Relaxed structures from a DFT study of interstitial O near the interface of amorphous Al2O3 on amorphous InGaZn4O7

They can include metastable forms and reference structures, such as a clean host or a free molecule. Learned potentials proposed many of the starting structures, and made any amorphous part.

A periodic cell (Al104Ga22In22O311Zn88, charge -2), relaxed in HSE06:
547
Lattice="11 11 0 -11 11 0 0 0 25.5228" pbc="T T T"
Zn 3.555 4.38 0.027
O -8.828 11.298 -0.001
O 2.179 11.31 0.003
Al -7.387 12.329 0.01
Al 3.624 12.33 0.046
Zn 3.6 15.35 0.058
Zn 0.567 1.345 0.157
O -2.447 7.769 0.155
Zn 0.546 12.323 0.162
O -5.501 14.869 0.171
O 5.548 14.909 0.166
Zn 2.375 17.86 0.157
O -2.421 18.765 0.186
Al -0.311 4.583 0.306
Zn 2.249 6.962 0.347
Zn -5.908 8.639 0.308
Al -0.301 15.593 0.321
Zn -0.488 7.906 0.396
Zn 5.087 8.64 0.363
Zn -0.447 18.903 0.448
O -4.017 9.724 0.54
Ga -4.378 11.496 0.468
Ga 6.658 11.5 0.498
In -3.44 5.84 0.625
O 7.018 9.734 0.573
O -7.804 8.788 0.713
In -3.418 16.838 0.661
O 3.201 8.835 0.778
O 2.997 5.607 1.422
O -4.992 7.209 1.399
O 6.005 7.214 1.419
Zn -2.388 13.28 1.407
Zn 8.629 13.308 1.409
O 3.009 16.616 1.414
O -7.04 12.841 1.675
O 3.971 12.867 1.698
O -0.557 1.557 1.81
O -0.564 12.556 1.821
O -3.219 3.992 2.055
O -0.125 4.471 2.092
O 0.866 7.601 2.092
In -3.257 8.463 2.081
In 7.744 8.454 2.109
O -4.146 12.345 2.088
O 6.885 12.363 2.105
O -3.229 14.964 2.056
O -0.126 15.493 2.104
O 0.815 18.619 2.124
In -5.283 14.188 2.25
In 5.74 14.201 2.265
Zn -6.534 6.536 2.367
Zn 4.462 6.521 2.373
O -2.331 6.607 2.548
Zn -8.647 8.871 2.531
Zn 1.359 16.748 2.521
Zn 1.359 5.703 2.558
Zn 2.359 8.898 2.607
O -2.388 17.575 2.561
Zn -0.277 10.904 2.795
Zn 10.705 10.893 2.764
O -1.471 9.374 2.932
O -9.321 10.663 3.028
Ga -7.944 11.95 3.025
Ga 3.058 11.968 3.049
O -1.474 20.362 2.955
Zn 0.338 2.795 3.142
O 1.684 10.687 3.052
Zn 0.336 13.814 3.134
O -6.126 15.872 3.304
O 4.868 15.88 3.3
Zn -0.528 7.695 3.516
In -2.058 4.837 3.625
O -7.219 7.924 3.602
O 3.794 7.912 3.621
O -4.051 9.577 3.618
O 6.954 9.584 3.638
In -2.074 15.816 3.633
Zn -0.519 18.704 3.571
O 2.182 2.436 3.782
O -6.608 11.013 3.847
O 4.404 11.026 3.846
Zn -4.702 11.64 3.843
O 2.179 13.459 3.785
Zn 6.314 11.647 3.854
O 1.96 5.457 4.436
Zn -5.722 8.942 4.427
Zn 5.288 8.934 4.437
O -5.457 13.54 4.354
O 5.581 13.547 4.351
O 1.944 16.482 4.421
In 3.44 3.851 4.625
Ga -2.37 10.005 4.575
Ga 8.642 10.008 4.594
In 3.418 14.886 4.622
O -0.787 3.404 4.669
O -0.788 14.408 4.674
Zn -5.246 5.714 4.829
O -0.734 11.156 4.785
O 10.278 11.165 4.767
Zn -5.241 16.706 4.835
O 0.914 8.375 4.855
O 0.91 19.388 4.899
O -1.037 6.302 5.019
O -1.061 17.311 5.021
Zn 2.601 7.312 5.073
Zn -9.953 10.339 5.102
Zn 2.599 18.331 5.066
Zn 1.01 10.319 5.195
O -3.419 5.023 5.271
O -3.338 11.416 5.348
O -3.423 15.999 5.288
O 7.676 11.417 5.366
O -4.664 7.365 5.556
O 6.349 7.358 5.561
In 0.388 4.829 5.731
Zn -6.757 11.456 5.736
Zn 4.253 11.463 5.732
In 0.381 15.847 5.722
O -2.084 8.62 5.754
O -2.079 19.632 5.787
Ga -2.887 6.862 5.901
Zn -1.591 12.523 5.948
Zn 9.421 12.533 5.938
Ga -2.874 17.854 5.905
O -6.365 15.631 6.083
O 4.633 15.634 6.074
O -5.906 9.737 6.189
O 5.084 9.734 6.193
O -8.614 11.199 6.204
O 2.4 11.222 6.208
In -4.561 14.207 6.185
In 6.45 14.219 6.174
In -0.269 7.934 6.582
In -0.265 18.959 6.622
O 1.8 3.573 6.665
O 1.793 14.591 6.661
O 3.238 7.729 6.846
O 3.241 18.724 6.843
Zn -4.373 10.804 6.914
Zn 6.626 10.797 6.911
Zn 1.514 1.647 7.04
O -5.644 12.452 7.019
O 5.372 12.455 7.016
Zn 1.509 12.664 7.03
O 8.195 13.469 7.137
Zn -5.689 8.133 7.231
Zn 5.322 8.129 7.236
O -2.821 13.443 7.153
O 0.555 6.164 7.408
O 0.55 17.162 7.412
O 0.723 9.471 7.477
Zn -8.26 9.577 7.468
Zn 2.753 9.582 7.458
O -0.306 1.46 7.601
O -0.306 12.467 7.603
O 0.744 20.422 7.587
O -2.268 6.92 7.722
O -2.274 17.903 7.73
Zn 4.679 5.111 7.973
Zn 4.68 16.122 7.963
Zn 2.319 6.78 8.235
O -4.748 15.039 8.19
O 6.254 15.051 8.175
Zn 2.314 17.793 8.238
O 6.748 9.631 8.442
Ga 1.972 3.824 8.524
O -5.399 6.759 8.535
O 5.595 6.751 8.542
O -4.232 9.658 8.458
Ga 1.966 14.837 8.519
Zn -1.29 2.866 8.551
Zn -6.762 12.177 8.594
Zn 4.237 12.19 8.579
Zn -1.298 13.857 8.564
Zn 0.037 10.827 8.656
Zn 0.041 21.836 8.669
Zn -3.692 5.636 8.837
Zn -4.002 13.375 8.822
Zn 6.999 13.383 8.798
Zn -3.695 16.624 8.842
O -7.168 10.293 8.921
O 3.829 10.306 8.923
O -8.452 13.106 8.886
O 2.549 13.118 8.876
Zn -0.754 5.732 8.955
Zn -0.758 16.721 8.956
O 3.107 5.121 9.104
In -2.671 8.521 9.149
In 8.318 8.51 9.14
O 3.111 16.122 9.099
O -2.215 4.476 9.346
O 0.387 4.017 9.395
O 0.39 15.01 9.412
O -2.216 15.467 9.359
O -1.494 10.131 9.708
O 9.489 10.125 9.684
O 2.342 7.75 9.844
O -5.307 12.402 9.941
O 5.692 12.41 9.924
O 2.383 18.719 9.873
Zn -5.289 10.244 10.112
Zn 5.684 10.233 10.086
O -2.438 13.046 10.098
O 8.556 13.047 10.07
O -0.545 7.123 10.28
O -9.824 10.966 10.275
O 1.171 10.965 10.261
O -0.54 18.116 10.274
O -3.455 7.093 10.415
Zn -5.468 7.271 10.403
Zn 5.526 7.264 10.411
O -3.463 18.089 10.417
In -8.146 9.603 10.697
In 2.841 9.611 10.697
Ga -2.429 11.373 10.844
Ga 8.541 11.367 10.799
In -8.841 12.683 10.999
In 2.147 12.692 10.973
Ga -2.571 3.683 11.112
Ga 1.097 7.26 11.074
Ga -2.576 14.681 11.136
Ga 1.098 18.259 11.07
O -6.225 8.838 11.242
O 4.75 8.832 11.239
Zn 3.471 5.091 11.268
Zn 3.481 16.102 11.252
Zn 0.412 4.412 11.37
Zn -0.22 9.965 11.422
O -3.811 10.379 11.39
O 7.163 10.371 11.354
Ga -5.597 13.462 11.414
Ga 5.409 13.478 11.388
O -7.297 14.171 11.439
O 3.704 14.176 11.439
O -4.395 14.886 11.378
O 6.611 14.898 11.356
Zn 0.396 15.406 11.384
Zn -0.225 20.97 11.405
Zn -2.014 6.957 11.749
Zn -2.018 17.954 11.738
O -7.479 11.305 11.801
O 3.492 11.317 11.808
O -1.392 4.93 11.852
O -6.035 6.136 11.949
O -1.403 15.945 11.863
O 1.716 5.766 12.046
O 4.95 6.138 11.96
O 1.207 8.81 12.05
O 1.709 16.758 12.047
O 1.195 19.814 12.034
O 0.711 2.665 12.11
O 9.759 11.418 12.144
O 0.737 13.667 12.142
O -1.191 11.444 12.177
O -1.582 8.67 12.643
O -1.594 19.653 12.646
Zn -4.51 5.299 12.797
Zn -4.538 16.285 12.814
O -2.526 2.644 12.884
O -2.517 13.658 12.917
Zn -6.232 7.852 12.995
Zn 4.732 7.853 12.992
Zn 7.745 9.589 13.027
Ga -0.802 1.965 13.078
Zn -3.26 9.575 13.065
O -5.351 12.617 13.137
O 5.641 12.642 13.123
Ga -0.79 12.989 13.13
Al -6.867 11.521 13.416
Al 4.126 11.541 13.408
O -2.965 6.246 13.609
O -3.008 17.238 13.636
Zn 0.019 8.575 13.713
Zn 0.021 19.589 13.699
Zn -1.308 5.261 13.816
Zn -1.321 16.317 13.828
O 3.017 18.531 13.834
O 3.013 7.538 13.9
Al 2.033 17.062 14.019
Al 2.026 6.068 14.09
O -4.642 8.307 14.129
O 6.342 8.354 14.09
Ga -3.876 13.415 14.135
Ga 7.143 13.408 14.123
Zn 4.359 14.241 14.122
Zn 1.545 2.697 14.189
O 0.241 6.669 14.245
O -7.835 12.661 14.216
Zn 1.602 13.734 14.153
Zn -6.689 14.216 14.19
O 2.815 15.448 14.211
O 0.249 17.698 14.242
O 0.223 1.198 14.316
O 2.728 4.422 14.254
O -6.768 9.976 14.334
O 4.226 10.001 14.335
O 3.204 12.674 14.271
O -0.425 3.715 14.42
O 0.232 12.285 14.418
O -0.38 14.795 14.398
O -4.834 15.047 14.36
O 6.23 15.063 14.352
O -3.794 10.613 14.643
O 7.208 10.66 14.601
O 1.235 9.651 14.831
O 1.252 20.641 14.819
Al -8.147 8.907 14.914
Al -3.4 7.316 14.992
Al 2.851 8.94 14.95
Al -3.461 18.328 14.989
Al -5.232 9.773 15.321
Al 5.788 9.785 15.258
Al -10.642 11.011 15.521
Al 0.371 11.033 15.556
O -1.931 7.888 15.825
O -3.16 12.89 15.765
O 7.823 12.876 15.768
O 9.714 10.391 15.921
O 1.866 16.961 15.938
O -2.017 18.831 15.884
O 4.32 5.649 16.038
O 1.821 6.009 16.02
O -1.279 10.473 15.97
Al -2.912 11.174 16.03
Al 8.139 11.165 15.982
Al -0.218 3.77 16.147
Al 0.187 6.716 16.074
Al -0.145 14.838 16.116
Al -5.096 15.782 16.078
Al 5.956 15.78 16.077
O 4.435 16.729 16.054
Al 0.293 17.73 16.073
Al 2.965 4.403 16.2
O -6.424 14.2 16.224
O 4.62 14.257 16.175
Al 3.036 15.482 16.166
O -4.314 17.431 16.198
O 1.514 3.257 16.308
O -4.009 6.308 16.269
O 1.573 14.281 16.262
O -7.859 8.335 16.526
O -5.646 11.177 16.548
O -0.91 5.423 16.567
O 3.184 8.441 16.589
O 5.344 11.181 16.557
O -0.799 16.468 16.623
O -4.767 8.836 16.737
O 6.356 8.924 16.701
O -3.479 15.24 16.854
O -3.619 4.1 17.014
Al -1.244 9.01 16.967
O 0.952 11.561 17.042
O -10.209 11.686 16.976
Al -1.238 19.953 16.969
O 0.345 8.206 17.066
Al 4.863 12.793 17.13
O 0.365 19.2 17.052
Al -6.114 12.744 17.248
O -1.085 13.946 17.227
O -1.161 2.885 17.259
Al 3.505 6.468 17.434
Al 3.591 17.578 17.438
Al -2.497 5.372 17.49
Al 1.656 13.017 17.526
Al 7.978 13.505 17.548
Al -2.976 13.617 17.475
Al 1.661 1.974 17.597
Al -2.342 16.377 17.561
O -3.306 10.95 17.726
O 7.751 11.026 17.729
Al 6.419 7.451 17.774
Al 1.934 8.668 17.833
O 3.311 12.539 17.95
O 3.146 15.779 17.948
Al 2.009 19.7 17.855
O 3.061 4.728 17.979
Al -4.468 7.565 17.951
Al 6.095 10.247 17.979
O -7.711 12.411 17.973
Al -5.107 10.163 18.079
O -4.737 13.531 18.15
O 6.171 13.318 18.244
O 5.024 6.561 18.451
O -5.939 6.716 18.514
O -3.207 17.582 18.524
O -3.163 6.575 18.593
O 2.429 7.215 18.631
O 2.388 18.19 18.621
O -1.461 9.462 18.668
O -9.223 10.159 18.735
O -1.512 20.432 18.67
O -6.813 9.469 18.761
O 2.222 10.052 18.842
O 1.131 13.957 18.915
O 1.105 2.944 18.968
O -2.154 12.884 19.005
Al -0.8 3.078 19.105
O -1.819 4.572 19.081
O 6.007 8.816 19.08
O 8.794 12.899 19.106
Al -0.758 14.064 19.092
O -1.819 15.56 19.113
O -4.512 8.873 19.229
Al -7.608 11.009 19.151
Al -2.15 11.122 19.167
O 5.092 11.114 19.325
Al 8.956 11.143 19.253
Al 3.338 11.346 19.255
O -5.713 11.507 19.281
Al 2.521 4.178 19.538
Al 2.548 15.224 19.486
Al -5.21 14.08 19.734
Al 5.738 14.121 19.734
O -4.561 4.717 20.058
O 1.137 5.318 20.071
Al -2.774 5.632 20.135
Al 5.19 5.928 20.09
Al -5.806 5.979 20.118
Al -0.98 8.53 20.068
O 3.939 14.092 20.113
O -6.998 14.151 20.133
O -4.531 15.71 20.072
O 1.146 16.287 20.064
Al -2.84 16.609 20.146
Al -1.02 19.49 20.064
O 0.748 8.425 20.157
Al 2.027 6.972 20.335
Al -6.042 8.748 20.293
O -0.267 11.262 20.307
O 10.615 11.274 20.301
Al 2.005 17.987 20.341
O 0.688 19.374 20.253
Al -9.895 10.151 20.398
Al 1.198 10.157 20.433
O -1.61 7.001 20.475
O -1.723 17.996 20.456
Al 5.059 8.646 20.569
O 7.753 10.828 20.563
O -3.172 10.908 20.603
O 3.582 16.542 20.644
O 3.568 5.602 20.654
O -8.48 11.243 20.745
Al -4.847 11.4 20.823
O 2.488 11.409 20.807
Al 6.102 11.353 20.847
O -0.444 14.032 20.937
O -0.493 3.048 20.958
O -7.735 8.281 20.99
O 3.329 8.346 20.982
O -5.217 7.238 21.178
O 5.856 7.158 21.203
O -5.001 13.137 21.227
O 5.902 13.072 21.154
Al 0.543 4.39 21.41
Al 0.592 15.367 21.425
O -5.741 10.046 21.543
O -1.53 20.176 21.642
Al -0.267 1.445 21.682
O -1.458 9.197 21.657
O 5.317 9.991 21.664
Al -0.245 12.436 21.674
Al -6.664 13.629 21.843
Al 4.254 13.628 21.851
O 2.157 3.808 22.023
O -2.632 5.565 22.006
O -2.629 16.539 22.03
O 1.833 6.662 22.143
O 2.193 14.751 22.075
O 1.822 17.561 22.143
Al -1.964 7.315 22.179
Al -2.561 10.513 22.23
Al 8.408 10.51 22.228
Al -1.998 18.297 22.181
O 0.992 10.044 22.387
O -10.111 10.12 22.379
Al 3.273 5.343 22.506
Al -8.634 11.296 22.506
Al 3.28 16.329 22.51
Al 2.366 11.312 22.589
O 9.233 12.147 22.552
O -1.737 12.158 22.571
Al -8.011 8.056 22.716
Al 2.975 8.08 22.743
O -7.045 12.165 22.753
O 3.97 12.15 22.794
O -6.301 15.088 22.845
O 4.709 15.072 22.83
O 1.101 1.63 22.884
O -0.23 4.847 22.955
Al -5.045 7.263 23.009
O -3.361 7.941 22.992
O 7.626 7.905 23.042
O -4.148 11.304 23.007
O 6.839 11.335 23.012
O 1.081 12.603 22.951
O -0.215 15.804 22.966
Al 5.965 7.215 23.094
O -6.802 6.814 23.198
O 4.204 6.834 23.174
Al -2.053 4.608 23.325
O -0.568 7.5 23.29
Al -5.936 10.567 23.293
Al -2.044 15.583 23.343
O -0.587 18.49 23.259
Al -0.372 9.311 23.365
Al 5.082 10.572 23.385
O -3.448 14.391 23.43
O 7.554 14.4 23.396
Al -0.397 20.307 23.368
O -7.751 9.849 23.455
O 3.279 9.848 23.502
Al -3.113 12.666 23.541
Al 0.815 6.362 23.645
Al 7.89 12.68 23.55
Al 0.782 17.356 23.622
Al 1.649 3.259 23.732
Al 1.654 14.256 23.782
O 8.957 9.948 23.891
O -2.019 9.951 23.896
O -5.254 8.887 24.029
Al -4.966 15.219 24.016
Al 6.045 15.246 23.986
O 2.273 5.092 24.086
O 5.761 8.874 24.093
O 2.3 16.09 24.124
O -4.465 5.907 24.181
O 1.938 7.875 24.222
O -4.484 16.88 24.243
O 1.902 18.887 24.153
Al -3.305 8.899 24.517
Al 7.708 8.884 24.557
O -8.017 13.725 24.768
O 3.014 13.719 24.781
Al -8.893 9.566 24.961
Al 2.123 9.569 25.002
O -5.964 11.404 25.044
O 0.372 3.159 25.051
O -1.928 4.756 25.111
O 0.302 9.546 25.088
O 5.055 11.404 25.096
O 0.394 14.161 25.097
O -1.916 15.758 25.123
O 0.288 20.532 25.084
O -2.995 12.472 25.267
O 8.014 12.493 25.272
O 0.348 6.154 25.417
O 0.367 17.158 25.41
